hafnium tungsten telluride HfWTe [P4/nmm] / r²SCAN+rVV10 / density 12.53 g/cm³ / cohesive energy 6.19 eV/atom / states at Fermi level 0.258 per eV per atom
Lu3TeS2Br3 [P2_1/m] / HSE06 / calculated least direct gap 2.25 eV
NiTeO4 [I4_1md] / PBE+U / formation energy -1.2 eV/atom
sodium nickel oxide NaNiO [I4/mmm] / r²SCAN / formation energy -1.0 eV/atom
Na2Rh3As [R-3m] / r²SCAN+rVV10 (remark: the magnetic order is undecided) / largest atomic moment 0.28 μB / magnetisation 0.00 T / size of the spin polarisation at Fermi level 0.0 % / lead of parallel spins over the best other order -1 meV per magnetic atom
β-LiAsSe2 / r²SCAN / density 4.36 g/cm³ / energy above competing phases -17 meV/atom / cohesive energy 3.02 eV/atom
calcium manganese oxide Ca4Mn3O7 [R3] / r²SCAN+U / formation energy -2.7 eV/atom
Cs4Sb2S5 [C2] / r²SCAN+rVV10 / density 3.69 g/cm³ / energy above competing phases 19 meV/atom / cohesive energy 3.26 eV/atom
TaPt2 intermetallic [Cmcm] / r²SCAN / formation energy -0.8 eV/atom
rubidium manganese fluoride Rb3Mn4F12 [P4/mmm] / r²SCAN+U / formation energy -3.0 eV/atom
niobium nickel boride NbNiB2 [Pnma] / r²SCAN / magnetic moment 0.0 μB/atom
potassium vanadium oxide KVO2 [P4_12_12] / r²SCAN / density 3.15 g/cm³ / cohesive energy 5.02 eV/atom / states at Fermi level 0.03 per eV per atom
NiCr2S4 [I41/amd] / r²SCAN / density 4.10 g/cm³ / cohesive energy 4.24 eV/atom / states at Fermi level 0.47 per eV per atom
CsCu2Cl3 [Cmcm] / r²SCAN+rVV10 / density 4.15 g/cm³ / energy above competing phases 23 meV/atom / cohesive energy 3.37 eV/atom
BPO4 [Cc] / PBE0 / calculated least direct gap 9.94 eV / density 2.68 g/cm³ / energy above competing phases 8 meV/atom [experimental value: BPO4 (high-cristobalite type, I-4): density = 2.802 g/cm³ (X-ray density)]
Na2Fe2SeS3 [P21] / r²SCAN / lead of the best altermagnetic order over the best other 76.8 meV per magnetic atom / mean altermagnetic splitting 0.032 eV / largest altermagnetic splitting 0.16 eV
scheelite-type LuVO4 [I41/a] / r²SCAN+rVV10 / density 7.17 g/cm³ / energy above competing phases -200 meV/atom / cohesive energy 6.77 eV/atom [experimental value: LuVO4 (zircon-type, I41/amd): density = 6.266 g/cm³ (single crystal, 296 K, X-ray density, single-crystal X-ray diffraction)]
aluminum titanium tantalum oxide AlTiTaO6 [P4_2nm] / HSE06 / calculated least direct gap 3.74 eV / density 6.33 g/cm³ / energy above competing phases 37 meV/atom
V2O2(SO4)3 [C2] / r²SCAN+U+rVV10 / density 2.77 g/cm³ / energy above competing phases 7 meV/atom
vanadium rhenium boride V2Re3B3 [I4cm] / r²SCAN / shear modulus 171 GPa / Young's modulus 439 GPa
W2CoOs4Ir intermetallic [Amm2] / r²SCAN / formation energy -0.1 eV/atom
ZnPbTeO6 [P4_2nm] / r²SCAN+rVV10 / volume 12 Å³/atom
NbXeBr5 [P-1] / r²SCAN+rVV10 / shear modulus 3 GPa / Young's modulus 9 GPa
Ruddlesden-Popper Sr2ZrO4 [I4/mmm] / a learned potential, harmonic, on a structure that the potential relaxed and DFT didn't / lowest optical phonon at Γ (negative if imaginary) by a learned potential 48 cm⁻¹ / highest phonon at Γ without the LO shift by a learned potential 619 cm⁻¹ / lowest phonon among the waves that double the cell (negative if imaginary) by a learned potential -127 cm⁻¹ / most imaginary phonon (negative, or 0 if there is none) by a learned potential -127 cm⁻¹ / top of the phonon spectrum by a learned potential 869 cm⁻¹